- WAl12 [Im-3], Be substituting for Al, 8.33% Be: LDA+SOC DOS within ~0.4 eV of E_F 0.419 states/eV per atom